First-principles data

(111) face of TiN with a complete NH adlayer in the bulk-continuation nitrogen sites, bis(cyclopentadienyl)ruthenium adsorbed, 0.93 nm² slab cell, gas phase at 10 Pa; transition-state theory on rev-vdW-DF2//r2SCAN+rVV10 (remark: not checked against measurements); common logarithm of the fraction of sites occupied by the intact molecule at equilibrium at 250 °C, disregarding reactions -8.3
amorphous HfO2 with 6.7 OH per nm², reaction O-H* + Hf(NEtMe)4 → O-Hf(NEtMe)3* + HNEtMe (Hf(NEtMe)4 = tetrakis(ethylmethylamido)hafnium) at a full inhibitor layer of ethanol (bound by EtOH + OH* → C2H5O* + H2O; 5.9 per nm²), less one molecule per cell,, 1.19 nm² cell, gas at 10 Pa; transition-state theory on HSE06-D3(BJ)//r2SCAN+rVV10 (remark: not checked against measurements; crowded by its periodic images; one patch of a glass that a learned potential made; with estimated vibrations); log10 of the net rate per site in s⁻¹ at 150 °C, for this reaction in the absence of competing ones -22.6; log10 of the net rate per site in s⁻¹ at 250 °C, for this reaction in the absence of competing ones -19.7; log10 of the net rate per site in s⁻¹ at 350 °C, for this reaction in the absence of competing ones -17.7